DFT results

r2SCAN+rVV10 gives the (100) facet of GaAlTeSe2 [Cc] an E_surf of 0.48 J/m2.
r2SCAN predicts that the (2-11) surface of Ti5Cr2C7 [P-1] has an E_surf of 1.54 J/m2.
r2SCAN predicts that the (104) facet of Ni3CuAl4 [P4/mmm] (without spin polarization) has an E_surf of 1.61 J/m2.
r2SCAN predicts that the (001) facet of NaAlTe2 [C2/m] has an E_surf of 0.10 J/m2.
r2SCAN+rVV10 gives the (10-14) facet of InSn2Sb [R3m] an E_surf of 0.73 J/m2.
r2SCAN gives the (102) surface of Mo3Mn [P4/mmm] an E_surf of 2.79 J/m2.
r2SCAN predicts that the (100) facet of TiNb3N4 [Pm-3m] has an E_surf of 1.24 J/m2.
r2SCAN gives the (110) facet of Cs2SbBrCl5 [I4_1/amd] an E_surf of 0.11 J/m2.
r2SCAN gives the (331) facet of Ti8Fe16AlSi7 [Fm-3m] (without spin polarization) an E_surf of 3.31 J/m2.
r2SCAN predicts that the (0001) facet of Ta2NbCo9 [R-3m] has an E_surf of 2.45 J/m2.
r2SCAN+rVV10 gives the (100) surface of Cs2Sn2Se3 [P213] an E_surf of 0.18 J/m2.
r2SCAN predicts that the (001) facet of Sr3LaMo3O12 [P-1] has an E_surf of 0.63 J/m2.
r2SCAN predicts that the (111) facet of VMnC [P2_12_12] has an E_surf of 2.32 J/m2.
PBEsol predicts that the (100) facet of TiCoPd2 [P4mm] has an E_surf of 2.34 J/m2.
r2SCAN+rVV10 predicts that the (100) facet of Ag2BiIO6 [C2/m] has an E_surf of 0.86 J/m2.
PBEsol gives the (106) surface of Fe7Co3Al10 [P2/m] an E_surf of 2.27 J/m2.